compound & space group & system & method & remark & electron effective mass [m0] \\
\hline
Pb2STe & Pmm2, no. 25 & -3% (100) biaxial strain & DFT (r2SCAN) & - & 0.21 \\
Al2PAs & R3m & - & DFT-PBE & - & 0.33 \\
MgZn4O5 & R3m & - & PBEsol+D3(BJ) & - & 0.17 \\
Mo3WS8 & - & nanosheet, uniaxial Δa/a0 = +3%, with a the shortest lattice vector & DFT-PBEsol & - & 0.40 \\
Mg2GeSiO6 & Cc, no. 9 & - & DFT-PBEsol & - & 0.43 \\
Na2MgC2O6 & R-3 & - & DFT-PBEsol & - & 1.14 \\
Ge2N2O & Cmc21 & - & DFT-PBEsol & - & 0.31 \\
ReTlBa2O6 & Fm-3m, no. 225 & - & DFT (LDA) & doubtful: the gap is so narrow that the bands may be inverted & 1.32 \\